First-principles data

At the DFT-HSE06 level, tetragonal NTaW (P4/nmm, #129) shows a mean atomic volume of 12.3 Å^3/atom.
According to SCAN, a neutral La-on-Ba antisite defect in rhombohedral Ba2LaO6Ta (R-3, #148) (30-atom host supercell) (remark: doubtful) has a total spin moment per cell of 0.304 μB and a largest single-site spin moment (m_max) of 0.078 μB.